First-principles data

Within PBEsol, In4Al2N3As3 [P3m1, #156] is found to have an E_form of -0.08 eV per atom.
Within MACE-MPA-0 (machine-learned potential), CoPd3Ni [Cm] is found to have an E_form of 0.04 eV per atom.
Zr2TiAg3 [P4/mmm, #123] was studied in SevenNet-l3i5 (machine-learned potential), where its E_form equals -0.02 eV per atom.
Within BEEF-vdW, NiWSb2 [P6_3/mmc, #194] is found to have an E_form of 0.25 eV per atom.
Within RPA@PBEsol, Fe3Pt [P4/mmm] (remark: doubtful: it includes the strain energy of another functional's geometry) is found to have an E_form of -0.16 eV per atom.
Within MACE-MPA-0 (machine-learned potential), CaCuTe2 [P4/mmm, #123] is found to have an E_form of -0.60 eV per atom.
Within PBEsol, NbWMn2 [Fm-3m, #225] is found to have an E_form of -0.03 eV per atom.
Within HSE06, Pb2SeS [P4/mmm, #123] is found to have an E_form of -0.58 eV per atom.
Within MACE-MPA-0 (machine-learned potential), Ru3Mo3Ni2 [P4mm, #99] is found to have an E_form of 0.09 eV per atom.
Within PBEsol, Sr6AgIn [I4/mmm, #139] is found to have an E_form of -0.16 eV per atom.
Within rMS-RPBEl, AgTi7 [Fm-3m, #225] is found to have an E_form of 0.08 eV per atom.
Within PET-MAD-S 1.6+D3(BJ) (machine-learned potential), SbS2 [C2/m, #12] is found to have an E_form of -0.34 eV per atom.
Hf2VNiSi4 [Pmm2, #25] was studied in PBEsol, where its E_form equals -0.44 eV per atom.
Within SevenNet-l3i5 (machine-learned potential), FeCo4Pt6Zn [Pmm2, #25] is found to have an E_form of -0.17 eV per atom.
Within optB88-vdW, Ta2VRu3 [P6_3/mmc, #194] (remark: doubtful: it includes the strain energy of another functional's geometry) is found to have an E_form of -0.22 eV per atom.
Within HSE06, MgTi2Pt4Zn [R-3m, #166] (remark: doubtful: it includes the strain energy of another functional's geometry) is found to have an E_form of -0.93 eV per atom.
Au3Ag4 [I4/mmm] was studied in r2SCAN+D3(BJ)-ATM+SOC (remark: doubtful: it includes the strain energy of another functional's geometry), where its E_form equals -0.02 eV per atom.
Within HSE06, Pt4AgPdPb2 [I4/mmm, #139] is found to have an E_form of -0.23 eV per atom.
Within LDA, LiTiZr2O6 [I4/m] (remark: doubtful: it includes the strain energy of another functional's geometry) is found to have an E_form of -3.15 eV per atom.
Within PBEsol, TaPt2Ni [I4/mmm] is found to have an E_form of -0.68 eV per atom.
NbMo5Ir2 [P-4m2] was studied in SevenNet-l3i5 (machine-learned potential), where its E_form equals -0.22 eV per atom.
Mg5ZrTa3 [C2/m, #12] (C2/m-type order, 50% pairs of dissimilar atoms) was studied in PBEsol, where its E_form equals 0.15 eV per atom.
Within PET-OMAD-S (machine-learned potential), NaCu2LaP2 [P-3m1, #164] is found to have an E_form of -0.73 eV per atom.
Within r2SCAN, Ti2W2N3 [I4/mmm, #139] is found to have an E_form of -1.11 eV per atom.